First-principles data

HSEsol run on tetragonal TlAlPo2 (I4/mcm, no. 140), +4.5% (001) biaxial strain finished: calculated lowest direct band-gap energy E_dir = 0.529 eV, median ħω of optical transitions = 3.378 eV